Compound & Space group & Case & Theory & Remark & Result \\
\hline
In-Ga-Zn oxide (amorphous, 1:4:1 metal atomic ratio) & - & Ga atom (bonded to 4 O; 2.88 Å from the defect) at an O vacancy holding one H (charge +1; as H on metal; the missing O was bonded to 1 In and 2 Ga; nearest metals Ga at 1.9 Å, In at 2.5 Å, Ga at 2.9 Å, Ga at 2.9 Å and Ga at 3.3 Å) & DFT-r2SCAN & such values missed their lab check; a learned potential made the glass & quadrupole interaction constant C_Q of the ⁷¹Ga nucleus -11.4 MHz; EFG asymmetry parameter η 0.64 \\
HfCpNCl2 adsorbed on Hf/N-terminated HfN(100) & - & - & RPBE//rev-vdW-DF2 & the same calculation in rev-vdW-DF2 missed its lab check; the program warned about an electronic state & E$_{form}$ (ref. Hf(s), CH$_{4}$(g), HCl(g), NH$_{3}$(g), H$_{2}$(g)) 1.35 eV \\
NiSi & Pnma & B migration by the interstitial mechanism, at the highest saddle for diffusion in three dimensions, B next to 2 Ni and 2 Si & DFT-r2SCAN & - & QTAIM atomic charge q(B) -0.92 e; Bader atomic volume of boron 9.7 Å3 \\
disilicon dinitride oxide (Si$_{2}$ON$_{2}$) & Cmc2$_{1}$ & point defect Ti$_\text{i}$ & DD-RSH-CAM & a lower state may be missing; this method missed its lab check on levels & FWHM at 300 K of the luminescence from hole capture by a centre of charge +1 0.64 eV \\
CF$_{3}$C(O)$_{2}$CHC(CF$_{3}$)O adsorbed on the Ru(0001) surface & - & - & r²SCAN+rVV10//rev-vdW-DF2 & the same calculation in rev-vdW-DF2 missed its lab check & formation energy w.r.t. H$_{2}$O(g) + CH$_{4}$(g) + HF(g) + H$_{2}$(g) 8.49 eV \\
In-Ga-Zn oxide (amorphous, 4:2:3 metal atomic ratio) & - & O atom (bonded to 1 Ga and 2 Zn; 2.81 Å from the defect) at interstitial H (charge -1; as a hydroxyl; nearest metals Zn at 2.4 Å, Ga at 2.5 Å, Zn at 3.0 Å, In at 3.2 Å and Ga at 3.3 Å) & LAK on r²SCAN geometries & such values missed their lab check; a learned potential made the glass; it may ionize in a larger cell; metals trap two of the electrons, and in HSE06 such forms are almost never as stable as charge +1; includes a lasting rearrangement of the glass & oxygen-17 quadrupolar coupling C_Q 4.65 MHz \\
gaseous SnH(OMe)3 & - & name: hydridotrimethoxotin & ωB97X-D3(BJ) & - & largest oxygen–tin–oxygen bond angle 111 deg \\
second transition state in the aqueous cleavage of the Si-O bond of Si(OSiH3)2(CH3)-OSiH3 (a cluster model of a low-k organosilicate) by H2PO4⁻ & - & 3 further explicit waters, etchant at 1 mol/L, associative path; at this point: Si-O breaks and H transfer & B3LYP-D4/C-PCM & - & length of the Si–O bond to the leaving group 2.159 Å; imaginary frequency (absolute value) 210 cm⁻¹ \\